Calculated properties

Task: estimate the PBE result for hexagonal NbSi2.
Answer: a 4.810 Å, c-axis lattice parameter 6.608 Å, calculated density 5.609 g/cc, mean nearest-neighbour (NN) spacing 2.588 Å and min. internuclear distance 2.571 Å
Experimentally, it has a = 4.785, c = 6.576 Å (CrSi2 type (C40), X-ray diffraction) and a density of 5.7 g/cm³ (hexagonal, 298 K).

Task: estimate the PBE result for S on the P site in NaPSn in No. 36 (1 in every 8, with +1% equibiaxial strain parallel to (10-10) in the ordered crystal's frame) (remark: doubtful).
Answer: total spin moment per cell 0.288 Bohr magnetons and largest atomic spin magnetic moment 0.038 Bohr magnetons

Q: What does vdW-DF-cx give for a (101)-oriented surface of BNi2 in No. 140 (4.8 Å thick layer)?
A: The vacuum work function is 5.1 eV.

Task: estimate the WC result for a film, in (110) orientation, of FeNi (≈10 Å thick, Fe → Mn substitution at the outermost Fe sites).
Answer: net magnetization 1.8 μB per atom

Task: estimate the PBEsol result for the (100) surface of Bi2O2S in I4/mmm (5.7 Å film).
Answer: calculated bandgap energy 0.0 eV

Q: What does PBEsol give for a (100)-oriented surface of IMgScSe2 in No. 119 (4.3 Å thick layer)?
A: The mean nearest-neighbour (NN) spacing is 2.561 Å, the film thickness t from the outermost nuclear positions is 3.615 Å and the min. internuclear distance is 2.414 Å.

Q: What does PBE+D3 give for an ultrathin sheet of 4H-S2Sn (4-layer) (remark: doubtful)?
A: The EA is 5.4 eV.
Experimentally, S2Sn (P-3m1) has an electron affinity of 4.16 eV (single crystal, 300 K, slight surface contamination, possible band bending, XPS and IPES).

Q: What does PBEsol give for ordered Sc0.25Al0.75N in No. 221?
A: The G_VRH is 195.1 GPa, the Hill Young's modulus E_H is 461.3 GPa, the mixing energy relative to ScN and AlN in the Fm-3m structure is 165.7 meV/atom, the Poisson's ratio (Voigt–Reuss–Hill average) is 0.182, the v_L (polycrystal) is 11.05 km/s and the transverse acoustic velocity v_T in polycrystalline form is 6.887 km/s.